Crystal  System  Theory  Remark  Result
MgZnO<sub>2</sub> (Pmc2₁) with 12.5% Si substitution for Mg (2.6×10²¹ cm⁻³)  long-range-ordered alloy, regularly spaced neutral dopants, constrained to the pristine r2SCAN cell, no SO coupling  TASK on r2SCAN geometries  the same calculation in HSE06 missed its lab check; the Fermi level is uncertain  Fermi level relative to the valence band maximum 5.389 eV; increase in the optical gap ΔE<sub>g</sub>,opt 1.652 eV
α-Ga<sub>2</sub>O<sub>3</sub>:F (R-3c) with 1.04% of O replaced by F (6.5 × 10^20 cm^-3)  without spin-orbit coupling, periodic arrangement of neutral dopant atoms, undoped bulk r2SCAN cell dimensions  r2SCAN  the same calculation in HSE06 missed its lab check  Fermi level relative to the valence band maximum 4.358 eV; electron Drude effective mass 0.374 m_0; bare free-carrier plasmon energy 1.55 eV
Nb:MgZnO<sub>2</sub> (Pmc2₁) at [Nb] = 6.6×10²⁰ cm⁻³, i.e. 3.12% of the Zn sites  long-range-ordered alloy, regularly spaced neutral dopants, constrained to the pristine r2SCAN cell, no SO coupling  r2SCAN  the same calculation in HSE06 missed its lab check  Fermi level relative to the valence band maximum 3.390 eV; increase in the optical gap ΔE<sub>g</sub>,opt 0.738 eV; electron Drude effective mass 0.448 m_0; bare free-carrier plasmon energy 1.43 eV
wurtzite CdS, space group P6₃mc (No. 186), doped with I at 2.78% of the S sites (5.5×10^20 cm^-3)  non-SOC calculation, ordered array of charge-neutral dopants, undoped r2SCAN+rVV10 cell parameters  HSE06 on r2SCAN geometries  this method missed its lab check  Fermi level relative to the valence band maximum 3.126 eV; increase in the optical gap ΔE<sub>g</sub>,opt 1.063 eV; electron Drude effective mass 0.355 m_0; bare free-carrier plasmon energy 1.47 eV
cubic SrTiO<sub>3</sub> (Pm-3m) with Y/(Y+Sr) = 12.5% (2.1×10²¹ cm⁻³)  without spin-orbit coupling, periodic arrangement of neutral dopant atoms, undoped bulk r2SCAN cell dimensions  r2SCAN  the same calculation in HSE06 missed its lab check; forms that distort the whole host were lower  Fermi level relative to the valence band maximum 2.713 eV; electron Drude effective mass 0.816 m_0; bare free-carrier plasmon energy 1.88 eV
Nb-substituted cubic SrTiO<sub>3</sub> (Pm-3m) ([Nb] = 6.2×10²⁰ cm⁻³, 3.7% of Ti sites)  without spin-orbit coupling, periodic arrangement of neutral dopant atoms, undoped bulk r2SCAN cell dimensions  TASK on r2SCAN geometries  the same calculation in HSE06 missed its lab check; forms that distort the whole host were lower  Fermi level relative to the valence band maximum 2.874 eV; electron Drude effective mass 0.726 m_0; bare free-carrier plasmon energy 1.09 eV
Sn-doped InGaZnO<sub>4</sub> (R3m, 6.25% of Zn sites, 7.7×10²⁰ cm⁻³)  crystal with separate Ga and Zn layers, neutral dopants in a periodic supercell, undoped r2SCAN lattice parameters, without SOC  LAK on r2SCAN geometries  the same calculation in HSE06 missed its lab check; the Fermi level is uncertain  Fermi level relative to the valence band maximum 3.262 eV; increase in the optical gap ΔE<sub>g</sub>,opt 1.307 eV
R3m InGaZnO<sub>4</sub> with 11.1% of the Zn atoms replaced by B (1.4×10²¹ cm⁻³)  Ga and Zn ordered into separate layers, periodic C<sub>1h</sub> impurity centers in the neutral charge state, lattice vectors from r2SCAN before doping, SOC off  TASK on r2SCAN geometries  the same calculation in HSE06 missed its lab check; another form is close in energy, and other methods may prefer it  Fermi level relative to the valence band maximum 3.877 eV; increase in the optical gap ΔE<sub>g</sub>,opt 1.221 eV; electron Drude effective mass 0.484 m_0; bare free-carrier plasmon energy 1.97 eV
iodine-doped In<sub>2</sub>O<sub>3</sub> (Ia-3) containing 9.5×10²⁰ cm⁻³ of substitutional I_O (2.08% of that sublattice)  without spin-orbit coupling, periodic arrangement of neutral dopant atoms, undoped bulk r2SCAN cell dimensions  TASK on r2SCAN geometries  the same calculation in HSE06 missed its lab check  Fermi level relative to the valence band maximum 3.777 eV; increase in the optical gap ΔE<sub>g</sub>,opt 1.123 eV; electron Drude effective mass 0.399 m_0; bare free-carrier plasmon energy 1.82 eV
wurtzite CdS, space group P6₃mc (No. 186), doped with Cl at 2.78% of the S sites (5.5×10^20 cm^-3)  non-SOC calculation, ordered array of charge-neutral dopants, undoped r2SCAN+rVV10 cell parameters  TASK on r2SCAN geometries  the same calculation in HSE06 missed its lab check  Fermi level relative to the valence band maximum 3.535 eV; increase in the optical gap ΔE<sub>g</sub>,opt 0.895 eV; electron Drude effective mass 0.400 m_0; bare free-carrier plasmon energy 1.38 eV
Zn2SnO4 (P4122) with In on 3.12% of the Zn sites (7.7×10²⁰ cm⁻³)  periodic array of neutral dopants, site beside 6 O, at the undoped r2SCAN lattice, site symmetry 2, no spin-orbit coupling  TASK on r2SCAN geometries  the same calculation in HSE06 missed its lab check; another form is close in energy, and other methods may prefer it  Fermi level relative to the valence band maximum 3.712 eV; increase in the optical gap ΔE<sub>g</sub>,opt 0.811 eV; electron Drude effective mass 0.415 m_0; bare free-carrier plasmon energy 1.60 eV